[HSE06] fluorine jump across the O–Si(IV)–O unit at site 31 (Si–O–Si angles of 120° and 120°) in model E of amorphous SiO₂ with total charge -1: formation energy (references: atom in bulk crystalline Si, host with the same charge) = -4.09 eV, site energy difference (final site minus initial site) = -0.280 eV, Em = 1.87 eV
[HSE06] P hopping along Si⁴⁺-O-Si⁴⁺ in amorphous SiO2, model A (across 7: Si-O-Si 126°) with charge +1: formation energy (references: atom in bulk crystalline Si, host with the same charge) = -1.06 eV
[r²SCAN (CP2K, relaxed)] H hopping along Si⁰-Si²⁺-O at a thick Si(001)/SiO2 interface, model H (entry 20: Si-Si 2.41 Å, Si-O-Si 140°) with charge +1: formation energy (references: atom in bulk crystalline Si, host with the same charge) = -1.24 eV
[HSE06] Si hopping along Si⁴⁺-O-Si⁴⁺ in amorphous SiO2, model F (across 14: Si-O-Si 125°) with charge +1: formation energy (references: atom in bulk crystalline Si, host with the same charge) = -0.13 eV
[HSE06] boron diffusion via the Si⁰–Si²⁺–O pathway at the SiO₂/Si(110) interface (model E, entry 30, d(Si–Si) = 2.35 Å, ∠Si–O–Si = 138°, charge q = +1): formation energy (references: atom in bulk crystalline Si, host with the same charge) = 1.52 eV